First-principles data

formula; space group; case; theory; remark; result
SiGe7; P3m1; -; PBEsol; without LO-TO splitting; ω_max(Γ) 388 cm⁻¹
HfZr3N; Pm-3m; -; r2SCAN; -; "e-ph coupling constant 0.531; electronic mean free path ℓ at room temperature 3.822 nm"
rhombohedral Sr2SCl2; R-3m, #166; -; vdW-DF-cx; -; "mh* (harmonic average over directions) 1.137 mₑ; Hill-averaged shear modulus GH 11.50 GPa; VRH Young's modulus 28.77 GPa; C11 56.44 GPa; C12 14.54 GPa"
K2NiF4-type dibarium stannate; -; uniaxial strain ∥ [100]: +3%; MS1; -; "energy relative to the unstrained structure 6.146 meV atom⁻¹; σ (uniaxial, tension positive) 4.259 GPa"
rhombohedral NaSbSe2; R-3m, #166; -0.75% isotropic strain within the (11-20) plane; PBEsol+D3(BJ); -; atomic volume 24 Å^3/atom
cubic ordered Sr0.75Ca0.25O; P-43m, #215; -; r2SCAN; -; static k value 7
monoclinic In2Al3GaAs4P2; Cm, #8; at 2 GPa; r2SCAN; without LO-TO splitting; ω_max(Γ) 399 cm⁻¹
monoclinic Sr2O5I; C2, #5; -; HSE06; -; ΔEf -1.6 eV/atom
cubic AgAlC4N4; P-43m, #215; -; r2SCAN; -; atomic volume 24 Å^3/atom
Cu2Al3; P-3m1; +1.2% shear strain between [11-20] and [0001]; EAM (force field); without LO-TO splitting; ω_max(Γ) 404 cm⁻¹
Ta5Au; C2/m; -; PBEsol; -; bulk modulus B 215 GPa
VNbWC3; I4mm; +0.5% uniaxial strain along [100]; PET-MAD-S 1.6 (machine-learned potential); -; atomic volume 10 Å^3/atom